{"formula": "bare (100) face of TiN", "case": "reaction ZrCp(NMe2)3 → Zr(NMe2)3* + C5H5* (ZrCp(NMe2)3 = (cyclopentadienyl)tris(dimethylamido)zirconium), simulation cell cross-section 1.16 nm²", "xc": "RPBE//r2SCAN+rVV10", "remark": "r2SCAN+rVV10 missed its lab check on barriers; from a constrained structure, not a true saddle", "transition-state energy (relative to the separated reactants) [eV]": 2.18}
{"formula": "HfO2 (amorphous, 6.7 surface F per nm²)", "case": "reaction MoO2Cl2 → MoO2Cl* + Cl* at a full inhibitor layer of (dimethylamino)trimethylsilane (bound by SiMe3(NMe2) + F* → C2H6N* + SiC3H9F; 2.5 per nm²), less one molecule per cell,, simulation cell cross-section 1.19 nm²", "xc": "HSE06-D3(BJ)//r2SCAN+rVV10", "remark": "not checked against measurements; one patch of a glass that a learned potential made; the slab has a lower form", "transition-state energy (relative to the separated reactants) [eV]": -0.59, "activation barrier (from the adsorbed state) [eV]": 0.90, "shift of the transition-state energy by the inhibitor (inhibited less uninhibited surface, each at its best site) [eV]": 0.47, "reaction energy (from the separated reactants to the adsorbed products) [eV]": -1.19}
{"formula": "W(110) (clean surface)", "case": "reaction Hf(NMe2)4 → Hf(NMe2)3* + NMe2* (Hf(NMe2)4 = tetrakis(dimethylamido)hafnium) at a full inhibitor layer of 1-octanethiol (bound by OctSH → C8H17S* + ½ H2; 6.1 per nm²), simulation cell cross-section 1.48 nm²", "xc": "r2SCAN+rVV10", "remark": "not checked against measurements; from a constrained structure, not a true saddle; the inhibitors move aside, over an unknown barrier", "transition-state energy (relative to the separated reactants) [eV]": 14.18, "activation barrier (from the adsorbed state) [eV]": 14.69, "shift of the transition-state energy by the inhibitor (inhibited less uninhibited surface, each at its best site) [eV]": 17.76}
{"formula": "Cu(111) (clean surface)", "case": "reaction [C4H10O3Si]H* + Ru(EtCp)2 → [C4H10O3Si]Ru(EtCp)* + EtCpH (Ru(EtCp)2 = bis(ethylcyclopentadienyl)ruthenium) at a full inhibitor layer of butyltrihydroxysilane (bound by Si(nBu)(OH)3 → SiC4H11O3* + ½ H2; 5.4 per nm²), less one molecule per cell,, simulation cell cross-section 1.48 nm²", "xc": "r2SCAN+rVV10", "remark": "not checked against measurements; from a constrained structure, not a true saddle; the reference layer relaxed to a lower form", "transition-state energy (relative to the separated reactants) [eV]": 4.22, "activation barrier (from the adsorbed state) [eV]": 4.78}
{"formula": "non-crystalline SiO2 with 4.1 surface OH groups per square nanometer", "case": "reaction [C2H3O2]* + CoCp(CO)2 → [C2H3O2]Co(C5H5)(CO)* + CO (CoCp(CO)2 = dicarbonyl(cyclopentadienyl)cobalt) at a full inhibitor layer of acetic acid (bound by AcOH + OH* → C2H3O2* + H2O; 3.4 per nm²), less one molecule per cell,, simulation cell cross-section 1.45 nm²", "xc": "HSE06-D3(BJ)//r2SCAN+rVV10", "remark": "not checked against measurements; an unconfirmed saddle; its electronic state is in doubt; one patch of a glass that a learned potential made; the slab has a lower form", "transition-state energy (relative to the separated reactants) [eV]": 1.02, "activation barrier (from the adsorbed state) [eV]": 1.69}
{"formula": "Ru(0001) (clean surface)", "case": "reaction Hf(NMe2)4 → C8H23HfN4* + H* (by C-H scission; Hf(NMe2)4 = tetrakis(dimethylamido)hafnium) at a full inhibitor layer of butylsilane (bound by SiH3(nBu) → SiC4H10* + H2; 6.3 per nm²), less one molecule per cell,, simulation cell cross-section 1.57 nm²", "xc": "rev-vdW-DF2//r2SCAN+rVV10", "remark": "not checked against measurements; a surface atom is drawn up, over an unknown barrier; from a constrained structure, not a true saddle; the reference layer relaxed to a lower form", "transition-state energy (relative to the separated reactants) [eV]": 5.42, "activation barrier (from the adsorbed state) [eV]": 5.97, "shift of the transition-state energy by the inhibitor (inhibited less uninhibited surface, each at its best site) [eV]": 8.26}
{"formula": "hydroxylated hexagonal La2O3(0001), with 10.0 OH per nm²", "case": "reaction [C4H9S]* + HfCl4 → Cl* + [C4H9S]HfCl3 at a full inhibitor layer of butanethiol (bound by BuSH + OH* → C4H9S* + H2O; 5.8 per nm²), 1.20 nm² cell", "xc": "HSE06-D3(BJ)//r2SCAN+rVV10", "remark": "not checked against measurements; a higher saddle may lie on the way; from a constrained structure, not a true saddle; other bonds change too; the slab has a lower form; the surface has many forms, and lower ones may exist", "transition-state energy (relative to the separated reactants) [eV]": 1.71, "activation barrier (from the adsorbed state) [eV]": 2.13}
{"formula": "bare Mo(110)", "case": "reaction Si(NCO)4 → Si(NCO)3* + NCO* at a full inhibitor layer of butanethiol (bound by BuSH → C4H9S* + ½ H2; 5.9 per nm²), less one molecule per cell,, 1.54 nm² cell", "xc": "rev-vdW-DF2//r2SCAN+rVV10", "remark": "not checked against measurements; the inhibitors move aside, over an unknown barrier; the top may be a constrained point on the way into the layer", "transition-state energy (relative to the separated reactants) [eV]": 0.93, "shift of the transition-state energy by the inhibitor (inhibited less uninhibited surface, each at its best site) [eV]": 4.67}
{"formula": "non-crystalline RuO2 skin on Ru(0001) carrying 3.8 OH groups per nm² (native oxide of ruthenium, modelled)", "case": "reaction O-H* + Hf(NEtMe)4 → O-Hf(NEtMe)3* + HNEtMe (Hf(NEtMe)4 = tetrakis(ethylmethylamido)hafnium), simulation cell cross-section 1.57 nm²", "xc": "optB88-vdW//r2SCAN+rVV10", "remark": "r2SCAN+rVV10 missed its lab check on barriers; a lower path may exist; a structure isn't fully relaxed; its electronic state is in doubt; one patch of a glass that a learned potential made", "transition-state energy (relative to the separated reactants) [eV]": -2.62}
{"formula": "clean TiSi2(001) with the C54 structure", "case": "reaction Ru(EtCp)(dmpd) → Ru(EtCp)* + dmpd* (Ru(EtCp)(dmpd) = (2,4-dimethylpentadienyl)(ethylcyclopentadienyl)ruthenium), simulation cell cross-section 1.57 nm²", "xc": "r2SCAN+rVV10", "remark": "this method missed its lab check on barriers; a higher saddle may lie on the way; the saddle may be that of another motion; the slab has a lower form", "transition-state energy (relative to the separated reactants) [eV]": -2.16}
{"formula": "OH-covered wurtzite CoO(0001) (5.7 bridging OH/nm²) as a model for the native oxide on Co", "case": "reaction Ru(tmm)(CO)3 → C7H5O3Ru* + H* (by C-H scission; Ru(tmm)(CO)3 = tricarbonyl(trimethylenemethane)ruthenium) at a full inhibitor layer of butanethiol (bound by BuSH + OH* → C4H9S* + H2O; 5.7 per nm²), simulation cell cross-section 1.40 nm²", "xc": "HSE06-D3(BJ)//r2SCAN+rVV10", "remark": "not checked against measurements; a structure isn't fully relaxed; from a constrained structure, not a true saddle", "transition-state energy (relative to the separated reactants) [eV]": 6.59, "activation barrier (from the adsorbed state) [eV]": 6.93, "shift of the transition-state energy by the inhibitor (inhibited less uninhibited surface, each at its best site) [eV]": 6.33}